{"compound": "MgC2", "space_group": "P42/mnm", "system": "-0.75% biaxial strain in the (110) plane", "method": "evGW@r2SCAN", "calculated lowest direct bandgap [eV]": 5.527}
{"compound": "AlNbO6Pb2", "space_group": "Fm-3m, cubic", "method": "rSCAN", "reciprocal of the direction-averaged inverse hole effective mass [m0]": 0.446}
{"compound": "CuF3", "space_group": "C2/m, monoclinic", "system": "+1.5% shear strain between [010] and [001]", "method": "LDA", "remark": "doubtful: a missing or small moment may come from starting with too little spin, or none", "calculated band gap E_g [eV]": 0.00}
{"compound": "3R-NbS2", "system": "at 1 GPa", "method": "r2SCAN+D3(BJ)", "reflectance R at λ = 589 nm [%]": 25.72, "RI at 589 nm": 3.026, "extinction coefficient κ (λ = 589 nm)": 0.297, "RI at 193 nm": 1.947, "extinction coefficient κ (λ = 193 nm)": 2.216}